Calculated properties

Task: estimate the DFT-PBEsol result for NiO (nickel oxide) (R-3m) (+1.5% uniaxial strain along [1-100]).
Answer: largest spin moment on one atom 1.291 μB, energy relative to the unstrained cell 1.023 meV/atom and uniaxial stress, positive in tension 2.592 GPa
Experimentally, unstrained NiO (rhombohedral, R-3m) has an ordered moment of 2 μB (for Ni, neutron diffraction).